{"formula": "Ga5As3Se3", "sg": "Pmm2, #25", "case": "As-site S (site 1 of 2), 1 out of 12", "xc": "HSE06 hybrid DFT", "substitution energy [eV]": 0.93}
{"formula": "rutile RuO2", "case": "neutral H at an interstitial site, 24-atom host supercell, O-rich regime", "xc": "rev-vdW-DF2", "remark": "doubtful: it includes the strain energy of another functional's geometry", "defect formation energy [eV]": 0.03}